First-principles data

| crystal | symmetry | system | method | surface energy [J/m²] |
|---|---|---|---|---|
| Sr2(O2)F2 | C2/m | (201) surface | r2SCAN+rVV10 | 0.71 |
| (010) triclinic Lu₁₁Y₁₂HfO₂₆(O₂)₁₁ surface | P1, no. 1 | - | DFT (r2SCAN) | 1.22 |
| (001) orthorhombic AgSc₁₆Mo₇O₄₈ surface | Fmmm, no. 69 | - | DFT (r2SCAN) | 0.91 |
| (001) monoclinic LaBi₃Te₆ surface | P2₁/m, no. 11 | - | DFT (r2SCAN) | 0.21 |